With r2SCAN+rVV10, we obtain for the BaI₂(100) [Pnma]/PbSb₂O₆(101̄2) [P3̄1m] interface a work of separation W_sep of 0.826 J/m^2, a shortest distance across the interface of 2.66 Å and an interfacial dipole energy of 1.10 eV.